DFT results

## Sc7Te (Cmcm), Br substituting for Te, 1 in 4
HSE06 results
density of states within about 0.4 eV of the Fermi level: 0.830 states/eV per atom

## La5Ag4Al intermetallic (P4/mmm, No. 123), (110) facet, 10.6 Å thick
LDA results
remark: doubtful: it includes the strain energy of another functional's geometry
surface energy: 0.95 J/m²

## Ti2NiAl3 intermetallic, (10-10)-cut slab, about 9 Å thick, orientation given in the ordered crystal's axes, with copper in place of the outermost aluminum
r²SCAN results
magnetic moment: 0.39 μB per atom

## Hf3In4 intermetallic (P4/mbm, No. 127), (100) facet, 15.2 Å thick
r2SCAN+SOC results
calculated band gap: 0.00 eV

## BaGa3Al intermetallic (I4mm, No. 107), (100) facet, 9.1 Å thick
N12 results
density of states within about 0.2 eV of the Fermi level: 0.545 states/eV per atom

## Co2Fe3Ni3 (P4mm)
r²SCAN results
volume: 11.1 Å³ per atom

## ZrS (zirconium monosulfide) (P4/nmm, No. 129), W on the Zr site, 5% W-doped
r²SCAN results
lattice constant a: 3.585 Å
lattice constant c: 5.665 Å
mean distance from the doped site to its 6 nearest neighbours: 2.641 Å
change in volume per atom: 1.031 %

## RuRh2Co intermetallic (P4/mmm, No. 123), neutral missing Rh atom, 32-atom host supercell
r²SCAN results
density of states within about 0.4 eV of the Fermi level: 1.046 states/eV per atom
spin polarisation near the Fermi level: -22.41 %
net spin moment of the cell: 20.6 μB
largest spin moment on one atom: 2.216 μB

## yttrium platinum aluminum germanide (Y2Pt3AlGe4) (P-4m2, No. 115)
optPBE-vdW results
density of states within about 0.4 eV of the Fermi level: 0.290 states/eV per atom

## V3Mo2 intermetallic (R-3m, No. 166), (11-20) facet, 6.3 Å thick
HSE06 results
remark: doubtful: it includes the strain energy of another functional's geometry
surface energy: 3.14 J/m²

## tantalum cobalt silicide (TaCoSi) (F-43m, No. 216), Mo on the Ta site, substituted fraction x = 1/8
PBEsol results
remark: doubtful
net spin moment of the cell: 0.482 μB
largest spin moment on one atom: 0.055 μB

## cubic barium metastannate (Pm-3m, No. 221), neutral native Ba interstitial, relative to the pure elements, supercell of 40 atoms
AM05 results
remark: doubtful: it includes the strain energy of another functional's geometry
formation energy: 8.60 eV

## Sn6Ge2TeSe7 (I4/mmm, No. 139)
LDA results
remark: doubtful: it includes the strain energy of another functional's geometry
energy of mixing from Sn3GeTe4 and Sn3GeSe4 in the P4/mmm structure: -1.433 meV/atom

## (100)-oriented Rb2GeClBr3 surface (Immm, No. 71), 7.8 Å thick
HSE06 results
ionization energy: 5.19 eV

## tantalum molybdenum oxide (Ta2MoO6) (P4_2/mnm, No. 136)
r²SCAN results
volume: 11.6 Å³ per atom

## Hf2Ta4SiGe3 (Amm2)
MS2 results
density of states within about 0.4 eV of the Fermi level: 0.326 states/eV per atom

## barium hafnium tin oxide (Ba3HfSn2O9) (P-3m1, No. 164), Bi on the Sn site, 25% Bi-doped
r²SCAN results
lattice constant a: 5.918 Å
lattice constant c: 7.265 Å
mean distance from the doped site to its 6 nearest neighbours: 2.189 Å
change in volume per atom: 3.087 %

## PdNi3Ga3Al intermetallic (R3, No. 146), neutral interstitial C, 32-atom host supercell
MS1 results
density of states within about 0.4 eV of the Fermi level: 0.248 states/eV per atom

## manganese silver aluminum sulfide (Mn2Ag2AlS6) (C2/m, No. 12), (010) facet, 10.1 Å thick
PBEsol results
calculated band gap: 0.00 eV

## cesium rubidium copper antimonide (Cs4RbCuSb2) (R-3m, No. 166)
PBEsol results
lowest optical phonon at the zone centre (negative if imaginary): 28.86 cm⁻¹

## Rb2Cs2OBr2 (I4/mmm, No. 139), neutral interstitial Cu, relative to the pure elements, supercell of 35 atoms
HSE06 results
remark: doubtful: it includes the strain energy of another functional's geometry
formation energy: 2.46 eV

## Mg2PdSn2 intermetallic, (101)-cut slab, about 9 Å thick, orientation given in the ordered crystal's axes, with indium in place of the outermost magnesium
optB88-vdW results
density of states within about 0.2 eV of the Fermi level: 0.317 states/eV per atom

## Mn2FePd3Ni3 intermetallic (R32, No. 155)
HSE06 results
remark: not the ground state
formation energy: -0.28 eV per atom

## Ta4SiSe8 (F-43m, No. 216)
r2SCAN+SOC results
volume: 21.6 Å³ per atom

## LaPt2B2C (lanthanum platinum borocarbide) (I4/mmm, No. 139), (100) facet, 9.6 Å thick
PET-MAD-S 1.6 (machine-learned potential) results
surface energy: 1.79 J/m²

## Cs2PoCl2Br4 (I4/mmm), (101) surface, 18.8 Å film
HISS+SOC results
electron affinity: 4.26 eV

## PdNi7 intermetallic (R-3m, No. 166)
PBEsol results
lattice constant a: 2.512 Å
lattice constant c: 48.46 Å

## RbI3 (rubidium triiodide) (Pnma, No. 62), (001) facet, 14.7 Å thick
HSE06 results
calculated band gap: 2.91 eV

## inverse trirutile Cr2WO6 (P42/mnm), (100) surface, 9.1 Å film
MACE-MPA-0 (machine-learned potential) results
remark: not the ground state
surface energy: 1.35 J/m²

## In2Se (Cmcm), (001) surface, 9.0 Å film
PBEsol results
density of states within about 0.2 eV of the Fermi level: 0.381 states/eV per atom

## Ta2V3Rh intermetallic (P6_3/mmc, No. 194), Ti on the Ta site, substituted fraction x = 1/12
BEEF-vdW results
remark: doubtful: it includes the strain energy of another functional's geometry
substitution energy: 0.07 eV

## ordered HfS1.5Se0.5 (Pm, No. 6), 2D sheet, 3 monolayers
GAM results
remark: doubtful
ionization energy: 5.76 eV